Calculated properties

[DFT-r2SCAN] TaSi2 (space group No. 180), Cu interstitial (remark: not checked against measurements): heat of solution of Cu from bulk copper = 2.54 eV
[rev-vdW-DF2 on r2SCAN+rVV10 geometries] amorphous Y2O3, one H2O molecule, at one cell's lowest site, centred 2.45 Å from the nearest atom of the undisturbed glass, closest contact H to O 1.54 Å (remark: not checked against measurements; a learned potential made the glass; for the intact gas, which may also react with the glass): insertion energy (from the gas phase, negative when bound) = -1.05 eV
[PBEsol on r2SCAN geometries] Ru interstitial in a-Zr41Si11N48, largest interstitial voids as initial sites, relaxed, arithmetic mean over sites (remark: not checked against measurements; a learned potential made the glass): formation energy with μ_Ru = E(bulk Ru) = 0.35 eV
[r2SCAN+rVV10] vitreous TiO2, one Ar atom, guest in the most stable position of one cell, its centre 2.11 Å from the nearest atom of the empty glass, nearest guest–host pair Ar–O at 2.61 Å (remark: not checked against measurements; a learned potential made the glass): insertion energy (from the gas phase, negative when bound) = 1.14 eV, zero-point energy correction to the solution energy = 0.03 eV
[RPBE on rescaled r2SCAN geometries] Nb (space group No. 229), O–vacancy complex, O adjacent to 5 Nb, relative to the vacancy-free host and O2 gas (remark: not checked against measurements): solution energy E_sol excluding zero-point energy = -1.54 eV, solution energy including r2SCAN zero-point energy = -1.52 eV
[DD-PBE0 on r2SCAN geometries] Ru interstitial in a-Al3O3N, charge state q = 0, lowest-energy site per supercell, averaged over supercells (remark: not checked against measurements; a learned potential made the glass): dissolution energy with respect to a free Ru atom = -1.29 eV
[r2SCAN+rVV10] Si46N32C26H28 model of a-SiCN:H at 21 at% H, one NO molecule, guest in the most stable position of one cell, its centre 2.16 Å from the nearest atom of the empty glass, nearest guest–host pair O–H at 2.21 Å (remark: not checked against measurements; the glass is a bond-switching model; the search can miss sites where the gas takes an electron or reacts; for the intact gas, which may also react with the glass): insertion energy (from the gas phase, negative when bound) = -0.16 eV, zero-point energy correction to the solution energy = 0.04 eV
[DFT-r2SCAN] Re interstitial in a-Ru50Ta50, largest interstitial voids as initial sites, relaxed, arithmetic mean over sites (remark: not checked against measurements; a learned potential made the glass): formation energy with μ_Re = E(bulk Re) = 0.39 eV, solution energy at the transition state of the lowest-barrier hop (bulk Re reference) = 1.88 eV
[optB86b-vdW on r2SCAN geometries] RuAl (space group No. 221), Ge substituting for Al, chemical-potential range limited by precipitation of the pure elements or by vacancies forming spontaneously, without other compounds as competing phases (remark: not checked against measurements): E_sol(Ge), Ru-rich, μ_Ge = E_bulk(Ge) = -0.81 eV, E_sol(Ge), Al-rich, μ_Ge = E_bulk(Ge) = 0.45 eV
[r2SCAN on r2SCAN+rVV10 geometries] amorphous ZrO2, one Ne atom, at one cell's lowest site, centred 2.32 Å from the nearest atom of the undisturbed glass, closest contact Ne to O 2.48 Å (remark: not checked against measurements; a learned potential made the glass): insertion energy (from the gas phase, negative when bound) = 0.38 eV
[DFT-r2SCAN] CoSi2 (space group Fm-3m), Cu on Si's site, rich limits set by the pure elements or spontaneous vacancies, ignoring other compounds (remark: not checked against measurements): E_sol(Cu), Co-rich, μ_Cu = E_bulk(Cu) = 1.05 eV, E_sol(Cu), Si-rich, μ_Cu = E_bulk(Cu) = 1.66 eV
[DFT-r2SCAN] an extra Ru atom in phosphosilicate glass with one P to eight Si, charge +3, Fermi level at mid-gap, mean over cells' lowest sites (remark: not checked against measurements; the glass is a bond-switching model): formation energy with μ_Ru = E(bulk Ru) = 8.83 eV, dissolution energy with respect to a free Ru atom = 2.56 eV
[r2SCAN+rVV10 on r2SCAN geometries] added Cu atom in borophosphosilicate glass, 3 B + 2 P per 14 Si, charge state +1, EF at midgap, averaged over the lowest-energy site of each cell (remark: not checked against measurements; the glass is a bond-switching model): formation energy with μ_Cu = E(bulk Cu) = 1.14 eV, dissolution energy with respect to a free Cu atom = -3.00 eV
[DFT-r2SCAN] Nb2N (space group No. 162), Al substituting for Nb, chemical-potential range limited by precipitation of the pure elements or by vacancies forming spontaneously, without other compounds as competing phases (remark: not checked against measurements): E_sol(Al), Nb-rich, μ_Al = E_bulk(Al) = 1.31 eV, E_sol(Al), N-rich, μ_Al = E_bulk(Al) = -0.27 eV
[optB86b-vdW on r2SCAN geometries] NbC (space group No. 225), Al substituting for Nb, chemical-potential range limited by precipitation of the pure elements or by vacancies forming spontaneously, without other compounds as competing phases (remark: not checked against measurements): E_sol(Al), Nb-rich, μ_Al = E_bulk(Al) = 0.69 eV, E_sol(Al), C-rich, μ_Al = E_bulk(Al) = 0.56 eV
[DD-PBE0 on r2SCAN geometries] Zn interstitial in a-LaAlO3, charge state +1, EF at midgap, averaged over the lowest-energy site of each cell (remark: not checked against measurements; a learned potential made the glass): dissolution energy with respect to a free Zn atom = -0.21 eV
[RPBE on r2SCAN geometries] Ti2N (space group P42/mnm), W on Ti's site (remark: not checked against measurements): E_sol(W), μ_W = E_bulk(W), μ_Ti = E_bulk(Ti) = 1.47 eV
[DFT-r2SCAN] Al3Sc (space group No. 221), Ir substituting for Sc, chemical-potential range limited by precipitation of the pure elements or by vacancies forming spontaneously, without other compounds as competing phases (remark: not checked against measurements): E_sol(Ir), Al-rich, μ_Ir = E_bulk(Ir) = -0.58 eV, E_sol(Ir), Sc-rich, μ_Ir = E_bulk(Ir) = 1.38 eV
[DFT-r2SCAN] TiAl3 (space group No. 139), Sn substituting for Al, lowest-energy inequivalent site (remark: not checked against measurements): E_sol(Sn), μ_Sn = E_bulk(Sn), μ_Al = E_bulk(Al) = 0.37 eV
[optB86b-vdW on r2SCAN geometries] Ti5Si3 (space group No. 193), Li substituting for Ti, lowest-energy inequivalent site (remark: not checked against measurements): E_sol(Li), μ_Li = E_bulk(Li), μ_Ti = E_bulk(Ti) = 1.46 eV
[PBE0-D3(BJ) on r2SCAN+rVV10 geometries] amorphous Al3O3N, one Ar atom, at one cell's lowest site, centred 2.14 Å from the nearest atom of the undisturbed glass, closest contact Ar to O 2.50 Å (remark: not checked against measurements; a learned potential made the glass): insertion energy (from the gas phase, negative when bound) = 1.93 eV
[r2SCAN+rVV10] amorphous silicon oxycarbide with 9% C and no H (modelled as Si42C10O64), one Ne atom, at one cell's lowest site, centred 2.92 Å from the nearest atom of the undisturbed glass, closest contact Ne to O 2.93 Å (remark: not checked against measurements; the glass is a bond-switching model): insertion energy (from the gas phase, negative when bound) = -0.16 eV, zero-point energy correction to the solution energy = 0.01 eV
[RPBE on r2SCAN geometries] TiSi2 (space group No. 70), Ni substituting for Si (remark: not checked against measurements): E_sol(Ni), μ_Ni = E_bulk(Ni), μ_Si = E_bulk(Si) = 1.00 eV
[PBEsol on r2SCAN geometries] Ta2N (space group No. 162), Au substituting for N, most stable of the symmetry-inequivalent sites, chemical-potential limits from the pure elements or the onset of spontaneous vacancies, other compounds neglected (remark: not checked against measurements): E_sol(Au), Ta-rich, μ_Au = E_bulk(Au) = 5.92 eV, E_sol(Au), N-rich, μ_Au = E_bulk(Au) = 9.09 eV